DFT results

DFT-r2SCAN run on ordered W0.5Mo0.5N2 [Pmma] finished: magnetic moment = 0.0 μB/atom